Crystal, System, Functional, Remark, Offset of the solid's Fermi-referenced Hf 4f binding energy from the vacuum-referenced Hf 4f ionization energy of gaseous HfF4 [eV]
o-Hf0.5Zr0.5O2 layer with a TiN(111) electrode on each side, Hf atom (bonded to 5 O at 2.01 to 2.20 Å and 1 Ti at 3.43 Å; 2.5 Å from the defect's centre; 2.8 Å into the orthorhombic Hf0.5Zr0.5O2 from the electrode's outer plane that the polarization points away from) at an O vacancy (1.4 Å outside the electrode's outer plane that the polarization points away from) in a stack, r²SCAN ΔSCF, "atoms' shifts narrowly missed their lab check; one small model of the interface; the stack's own moments are left out; a final state screened by an electron from the metal, up to 1 eV under the poorly screened one; the oxide's binding energies are probably too high", -8.99